Er on In's site in zinc-blende InAs [F-43m] (neutral) was studied in GGA-PBEsol, where its distance from Er to As (the 4 nearest As) equals 2.72 Å. A C atom (bonded to 3 H and C; one of 2 alike) of intact adsorbed iPrOH on hydroxylated m-HfO2(-111) with terminal and bridging OH coverages of 2.3 and 2.3 nm⁻² (coverage = 0.76/nm2) was studied in r²SCAN ΔSCF on r²SCAN+rVV10 geometries (remark: its lab check passed, but had no case like this), where its core-level C 1s binding energy (from the vacuum level of the adsorbate-free surface, calibrated to one measured line) equals 290.19 eV. a pair of neutral Cr and As atoms in vacuum (lowest electronic state found, relative to the separated-atom limit) was studied in scalar-relativistic ωB97M-V (remark: not checked against measurements), where its interaction energy (1.2 Å apart) equals 42.61 eV, its interaction energy (1.3 Å apart) equals 26.95 eV, its interaction energy (1.4 Å apart) equals 17.06 eV, its interaction energy (1.5 Å apart) equals 10.15 eV, its interaction energy (1.6 Å apart) equals 5.702 eV and its interaction energy (1.8 Å apart) equals 0.898 eV. Within HSE06-D3//r²SCAN+rVV10, H2S on the rutile SnO2 (110) surface, bare (coverage 0.78 per nm², reacted: split into SH (on Sn) and H (on O), 1 S-H bond opened) (remark: not checked against measurements; depends on the slab's thickness) is found to have a reactive adsorption energy from the gas (negative if exothermic) of -2.25 eV. Within LDA, wurtzite Al0.67Sc0.33N with substitutional Hf (4.17% of cations) and substitutional C (4.17% of anions) (fully relaxed, single Al30Sc16Hf2C2N46 SQS) is found to have a longitudinal sound speed along c at open circuit of 7.96 km/s. the reaction 1/2 [IrCl3]2(g) + 3/2 HCHO(g) → Ir(s) + 3/2 CO(g) + 3 HCl(g) was studied in optB88-vdW//rev-vdW-DF2 (remark: this method missed its lab check, putting depositions too far uphill), where its electronic reaction energy equals -1.13 eV, its reaction free energy with each gas at 1 bar (200 °C) equals -2.97 eV, its reaction free energy with each gas at 1 bar (300 °C) equals -3.30 eV and its reaction free energy with each gas at 1 bar (400 °C) equals -3.63 eV. The reaction P-O + NH3 → P-NH2 + H-O of one molecule with one P-O bond in PSG with a cation fraction P/(P + Si) of 1/9 (model Si32P4O74) (averaged over 3 representative bonds) was studied in r²SCAN on r²SCAN+rVV10 geometries (remark: barely checked against measurements; the glass is a bond-switching model; probably about 0.2 eV too low, to judge by coupled cluster on molecules; at some sites a higher saddle may lie on the way; at some sites the H passes by way of another atom; at some sites it includes the molecule's move from another atom, where it may react more easily), where its activation barrier (from the molecule's lowest state beside the bond) equals 1.96 eV. The reaction AlCl3* + NH3(g) → AlCl3(NH3)* at a top Al atom (originally bonded to 3 O) on amorphous Al2O3 with an unpassivated surface (A = 1.11 nm² per surface cell) was studied in HSE06-D3(BJ)//r²SCAN+rVV10 (remark: not checked against measurements; a state may be metastable; one patch of a glass that a learned potential made), where its reaction energy of the ligand's uptake equals -1.19 eV. Within LDA, wurtzite AlN co-doped with Mg (16.7% of cation sites) and Si (16.7% of cation sites) (fully relaxed, single Al32Mg8Si8N48 SQS) (remark: not checked against measurements) is found to have a lattice constant a of 3.100 Å and a lattice constant c of 4.954 Å. Within rev-vdW-DF2, the reaction Al(N(CH3)2)2* → Al(N(CH3)2)* + N(CH3)2* on Al/Ir-terminated IrAl(110) (remark: this method puts whole depositions too far uphill) is found to have a reaction energy (each species adsorbed separately) of 0.54 eV. tetragonal (P42/nmc) Hf0.5Zr0.5O2:Cd with Cd at a cation-site fraction of 9.38% and compensating V_O at an O-site fraction of 4.69% (fully relaxed, single Zr15Hf14Cd3O61 SQS) was studied in r²SCAN+rVV10 (remark: not checked against measurements; the tetragonal cell is distorted, and is tetragonal only on average), where its calculated band gap (counting any defect levels) equals 3.8 eV. The reaction PH3(g) → PH2* + H* (dissociative adsorption) at the two atoms of one dimer (bare Si and bare Si) on clean Si0.25Ge0.75(001)-(2×1), coherently strained to the Si lattice constant (−3.0%) (lateral cell area of 2.36 nm²) was studied in rev-vdW-DF2//r²SCAN+rVV10 (remark: r2SCAN+rVV10 missed its lab check on barriers; one random arrangement of the alloy), where its activation barrier (from the adsorbed state) equals 0.71 eV, its transition-state energy (relative to the separated reactants) equals -0.30 eV and its reverse barrier equals 1.69 eV.